Calculated properties

According to HSE, Sb₂Te₂S in R3̄m has a calculated energy band gap of 0.47 eV. According to HSE, Mg₂ZnP₂ in Ibca has a calculated energy band gap of 1.91 eV. According to HSE, LiH₃As₂O₇ in C2/m has a calculated energy band gap of 5.72 eV. According to HSE, Ca₃SiBr₂ in Immm has a calculated energy band gap of 0.61 eV.